Simulation summary

PBE gives infinite-layer CaFeO2 (space group P4/mmm) (using the CaCuO2 cell parameters) a Fermi-level density of states of 0.482 states/eV per atom, an average Fermi velocity of 3.316 10⁵ m/s, a near-E_F spin polarization of -68.37 % and a maximum site-projected spin moment of 2.689 μB.